Simulation summary

* bare β-Ga2O3(010), C atom (bonded to 2 O and C, and to O of the surface) of intact adsorbed acetic acid, coverage 0.73 per nm²: r2SCAN+rVV10 (remark: the surface is metastable, as it has a lower form; at best metastable, as a reacted form is lower; a bond of the surface opens) shortest bond length C-O 1.35 Å, longest bond length C-O 1.42 Å, bond length C-C 1.51 Å, bond length C-O (to the surface) 1.47 Å, height above the adsorbate-free surface's top heavy atom 1.3 Å